DFT results

When a complex of an O vacancy and C substituting for O in α-alumina (charge 0) is calculated with r²SCAN (remark: such values missed their lab check), the O 1s E_B(defective) − E_B(pristine) in the initial-state picture for an atom 3.3 Å from the defect centre is 0.25 eV, the O 1s E_B(defective) − E_B(pristine) in the initial-state picture for an atom 3.4 Å from the defect centre is 0.43 eV and the O 1s E_B(defective) − E_B(pristine) in the initial-state picture for an atom 3.5 Å from the defect centre is 0.19 eV.

We ran r²SCAN on Sr substituting for Ga in monoclinic gallium oxide (charge -1, on the Ga site with 6 O at 1.94 to 2.07 Å) (remark: such values missed their lab check) and found that its O 1s binding energy shift from the defect-free crystal in the initial-state approximation, for one atom 2.3 Å from the defect centre (lower value of 2 site types at this distance) is -1.38 eV, its oxygen 1s initial-state chemical shift in binding energy, referenced to the perfect lattice and averaged over the 2 atoms in the higher-valued of 2 distinct sets lying 2.3 Å from the centre of the defect is -1.20 eV, its O 1s binding energy shift from the defect-free crystal in the initial-state approximation, for one atom 2.4 Å from the defect centre (lower value of 2 site types at this distance) is -0.92 eV, its oxygen 1s initial-state chemical shift in binding energy, referenced to the perfect lattice and averaged over the 2 atoms in the higher-valued of 2 distinct sets lying 2.4 Å from the centre of the defect is -0.84 eV and its O 1s E_B(defective) − E_B(pristine) in the initial-state picture for an atom 3.0 Å from the defect centre is 0.11 eV.

When Cl substituting for O in c-indium oxide (charge +1) is calculated with r²SCAN (remark: such values missed their lab check), the O 1s E_B(defective) − E_B(pristine) in the initial-state picture for an atom 3.3 Å from the defect centre is 0.46 eV, the O 1s E_B(defective) − E_B(pristine) in the initial-state picture for an atom 3.4 Å from the defect centre is 0.34 eV, the average change in oxygen 1s binding energy from its perfect-crystal value for 2 atoms 3.6 Å from the defect center (initial-state approximation) is 0.41 eV, the O 1s E_B(defective) − E_B(pristine) in the initial-state picture for an atom 4.3 Å from the defect centre is 0.57 eV and the O 1s E_B(defective) − E_B(pristine) in the initial-state picture for an atom 4.5 Å from the defect centre is 0.52 eV.

When a complex of Sn substituting for Hf and Al substituting for Hf in monoclinic hafnium oxide (charge -3) is calculated with r²SCAN (remark: such values missed their lab check), the O 1s E_B(defective) − E_B(pristine) in the initial-state picture for an atom 4.4 Å from the defect centre is -0.96 eV.